| Crystal | Space group | Case | Method | Result | measured |
|---|---|---|---|---|---|
| IrFe8 | I4/mmm, #139 | - | DFT-PBEsol | magnetic moment 2.13 μB per atom | - |
| strontium tin oxide (SrSnO3) | Imma, #74 | Si on the Sn site, 25% Si | DFT-HSE06 | calculated widest gap near the Fermi level 3.464 eV; calculated gap between filled and empty levels 3.464 eV | undoped SrSnO3 (orthorhombic perovskite, Pnma): band gap 4.27 eV (indirect) |